We ran r2SCAN on Ni₇Ga [Fm-3m] and found that its Drude plasma energy ħΩ_p is 5.05 eV, its r.m.s. Fermi speed is 3.11 ×10⁵ m/s, its resistivity–mean free path product (ρλ) is 7.20 ×10⁻¹⁶ Ω m² and its transport spin polarization P_t is 17 %.